First-principles data

When ordered ZnS₀.₇₅Se₀.₁₂₅Te₀.₁₂₅ (space group No. 160) is calculated with PBEsol, the incompressibility is 71 GPa.
When LaTlS₂ (space group No. 166) is calculated with PET-MAD-S 1.6 (machine-learned potential), the incompressibility is 41 GPa.